Calculated properties

r2SCAN+rVV10 run on initially bare Ge(100), with buckled dimers (p(2×2)), after adsorbing 3.1 N per nm², 1.28 nm² cell (remark: a rebuilt layer, which a real surface needn't reach; from a provisional projection) finished: ICOHP_avg,before of retained Ge–Ge back bonds for surface Ge that ends up bonded to 1 added N = -4.83 eV, average back-bond ICOHP to Ge after surface modification (unbroken bonds, surface Ge with 1 added N) = -4.77 eV